An In atom (bonded to 5 O; 2.79 Å from the defect) at interstitial H (charge -1; as H on metal; nearest metals In at 1.9 Å, In at 2.1 Å, In at 2.8 Å, In at 2.8 Å and Zn at 2.9 Å) in a-InGaZnO4 at a low density of 4.75 g/cm³ was studied in DFT (r2SCAN) (remark: such values missed their lab check, which had only other elements; a learned potential made the glass; the structure isn't a minimum in HSE06; usually not the lowest form at this charge; the sign means little, as η is near 1), where its indium-115 quadrupolar coupling C_Q equals -142 MHz and its η (EFG) equals 0.97.
the oxidation of the Si–C bond in Si(OH)3-CH3 (a cluster model of a low-k organosilicate dielectric) by aqueous H2SO5 (3 more explicit waters, c(etchant) = 1 mol/L, etchant preassembled, oxidation in multiple steps) was studied in r2SCAN-D4/SMD//B3LYP-D4 (remark: this method missed its lab check), where its effective activation Gibbs energy at 25 °C (maximum rise above the lowest preceding minimum, reactants included) equals 101.8 kJ mol⁻¹ and its log10 of the pseudo-first-order Eyring rate constant per bond in s⁻¹ at 25 °C and 1 mol/L preassociated etchant equals -5.0.
A Si self-interstitial (Si_i) in zinc-blende Si0.5Ge0.5 (an ordered alloy, charge 0, C1 symmetry, local vibrational mode: the 2nd highest of 4) was studied in RPBE at r2SCAN's lattice, where its ω_harm (64-site cell, 1 k-point) equals 445 cm-1.
Within ωB97M-V//ωB97X-D3(BJ), electron-impact ion-pair formation from gas-phase ReO3(NH2) giving ReO2(NH2)⁺ and O⁻ (remark: not checked against measurements) is found to have a thermochemical threshold at 0 K of 13.20 eV.
a 5-atom Cu cluster on a θ-TaN(0001) slab whose next N plane is replaced entirely by NH (most stable structure located, not reacted with the substrate) was studied in r2SCAN+rVV10 (remark: this method missed its lab check; a lower flat form between the capping groups may have been missed; the program warned about an electronic state; the slab's magnetism may be an artefact; a cluster changed between flat and heaped in this method; an idealized termination), where its per-atom dissociation energy of the supported cluster into isolated adatoms equals 0.50 eV, its E_detach (one atom to an isolated adatom) equals 0.68 eV, its energy per atom above the bulk-metal reference equals 1.65 eV, its per-atom atomization energy of the supported cluster, to free atoms and the bare surface equals 2.49 eV and its fragmentation energy into adsorbed clusters of 3 and 2 atoms equals 1.25 eV.
Within r2SCAN-D4//ωB97X-D3(BJ), gaseous AlMe3(NH3) (name: amminetrimethylaluminium) (remark: not checked against measurements) is found to have an ionisation energy (vertical) of 8.49 eV and an AIE of 7.75 eV.
the aqueous cleavage of the Hf-N bond of Hf(OH)3-NH2 (a cluster model of the oxidised surface of a nitride of Hf) by F⁻ (3 further explicit waters, etchant at 1 mol/L, a path on which the metal first binds the new group) was studied in ωB97M-V/SMD//B3LYP-D4 (remark: this method missed its lab check; the metal has fewer neighbors than in many solids, so may react far more easily than its film; the metal may hold too few waters; ωB97M-V's barriers on metals are below measured ones), where its effective activation Gibbs energy at 25 °C (maximum rise above the lowest preceding minimum, reactants included) equals 45.9 kJ mol⁻¹ and its log10 of the Eyring rate constant per bond (s⁻¹) at 25 °C and 1 M etchant equals 4.8.
Within PBE0-D3(BJ)//ωB97X-D3(BJ), the gas-phase dissociative electron attachment e⁻ + Cl2O → ClO⁻ + Cl (remark: not checked against measurements) is found to have a thermochemical threshold at 0 K of -0.72 eV.
gaseous CoCl2 (name: cobalt dichloride) was studied in r2SCAN-D4//ωB97X-D3(BJ) (remark: not checked against measurements), where its ionisation energy (vertical) equals 10.01 eV, its AIE equals 9.96 eV, its electron affinity at the fixed neutral geometry equals 2.51 eV and its adiabatic electron affinity (EA_a) equals 2.52 eV.
polar o-ZrO2 with 9.38% of the cations replaced by Ge (zero external stress, single Zr29Ge3O64 SQS cell, concerted ferroelectric switching by O migration across the cation layers via Pbcm) was studied in r2SCAN+rVV10 (remark: the polar phase is strongly distorted), where its volume per cation site at the transition state equals 32.55 Å^3 and its calculated bandgap (at the transition state) equals 3.86 eV.
a substrate-free HfO2 film with a thickness of 8 cation layers, cut parallel to the (011) plane of the polar Pca21 crystal (top and bottom surfaces each with 1 NH replacing oxygen per 37 Å² cell, polar direction c) was studied in r2SCAN+rVV10 (remark: not checked against measurements; it may have no barrier to the lower form; only metastable), where its ECoN in cation layer 7 (numbered from the positive face of the polarization) equals 6.5 and its ECoN in cation layer 8 (numbered from the positive face of the polarization) equals 5.2.
A vacancy of Ga next to interstitial H in zinc-blende GaAs (F-43m) (charge 0, spin 1, about Cs symmetry, nucleus: As with 4 Ga at 2.45 to 2.48 Å, 4.08 Å from the atom with the most spin, mean of 2 alike) was studied in PBEsol on HSE06 geometries (remark: the ground state is unsure; not a gapped ground state in this method; the isotropic part lacks core polarization; in a test radical the isotropic part was over 25% off the all-electron value), where its A_iso(⁷⁵As) equals 9.43 MHz and its b(⁷⁵As) (anisotropic hf term, A∥ = a + 2b) equals 6.85 MHz.
Within r2SCAN+rVV10, a surface Si atom (bonded to 4 Ni and Si, and to W of the adsorbate; 0.2 Å above the adsorbate-free surface's top heavy atom) beside reacted WOCl4 (split into Cl3OW (on Ni and Si) and Cl (on Si)) on clean NiSi(010) surface (indexed in Pnma with b as the shortest axis) (areal coverage of 0.89 per square nanometer) (remark: the thin slab distorts; the surface is metastable, as it has a lower form; other products may be lower) is found to have a min. Si-Ni bond distance of 2.29 Å, a Si-Ni bond length (max) of 2.50 Å, a Si–Si bond length of 2.53 Å and a silicon–tungsten bond distance to the adsorbate of 2.43 Å.
a single Cu adatom on TiN(111), with a full layer of O in the places of the next N, and H on one O in three was studied in r2SCAN+rVV10 (remark: this method missed its lab check on metal adatoms; the adatom is only metastable, as it can react with the surface; an idealized termination), where its E_ads (vs. isolated atom, negative = bound) equals -1.219 eV.
the SnH3 + F⁻ channel of DEA to gaseous SnH3F was studied in CCSD(T)//ωB97X-D3(BJ) (remark: not checked against measurements), where its thermochemical threshold at 0 K equals 1.71 eV.
the aqueous species SeO3(OH)⁻ (tetrahedral configuration, multiplicity 1) was studied in ωB97M-V/SMD//B3LYP-D4 with no outer waters, where its WBI(Se–O_oxo) equals 1.06 and its Wiberg bond order of the Se–hydroxide bond equals 0.65.